We ran rev-vdW-DF2 on CH3NCH2* on Al/Cu-terminated θ-CuAl2(101) and found that its change in zero-point vibrational energy (ZPVE) upon adsorption is 0.05 eV, its net QTAIM charge on the adsorbate is -1.36 e, its ΔΦ upon adsorption (1 adsorbate per 1.41 nm²) is -0.23 eV and its highest adsorbate normal-mode frequency (harmonic approximation) is 2962 cm^-1.